Computed values

We ran DFT-r2SCAN on Ge solute at the Σ5(310)[001] STGB in fcc Rh (Rh-site substitution at the site of greatest compression, GB area per solute 0.91 nm²) (remark: this method missed its lab check) and found that its solute segregation energy, referenced to a substitutional site in bulk Rh (negative values favour segregation) is -0.05 eV.
We ran r²SCAN+rVV10 on P solute at the Rh(111)∥BLG coincidence-lattice interface (0.81 nm² per solute atom, 13:16 coincidence of surface unit cells, 13.9° in-plane rotation, strain in graphene of -1.6% and -1.6%) (remark: not checked against measurements; an idealized interface, with no sites tried inside the graphene) and found that its solute segregation energy to the lowest-energy site from a substitutional site in bulk Rh (negative if bound) is -1.29 eV.